With GW (G0W0 from PBE), we obtain for rhombohedral FLaO in R-3m a calculated E<sub>g</sub> of 6.9 eV.
With SCAN, we obtain for IrMnSnZr in F-43m (in the unit cell of TiMnIrSn) a calculated E<sub>g</sub> of 0.8 eV.
With HSE06+D3(BJ), we obtain for S8O in Pca21 (at 8 GPa) a calculated E<sub>g</sub> of 2.7 eV.
Calculations on CrN<sub>3</sub>NbV in I4mm (in the unit cell of CrTiNbN<sub>3</sub>) with DFT-HSE06 (remark: doubtful) yield a calculated E<sub>g</sub> of 0.0 eV.